| Crystal | System | Theory | Remark | Shortest As–Ga bond length [angstrom] | Longest As–Ga bond [angstrom] | As–Ti(ads) bond length [angstrom] |
|---|---|---|---|---|---|---|
| bare, unpassivated (110) GaAs | surface As atom (bonded to 3 Ga, and to Ti of the adsorbate; 0.2 Å below the adsorbate-free surface's top heavy atom) beside the adsorbed product of the step Ti(NMe2)4 → Ti(NMe2)3* + NMe2*, adsorbed at an areal density of 0.74/nm² | r2SCAN+rVV10 | the product may have lower forms | 2.40 | 2.57 | 2.58 |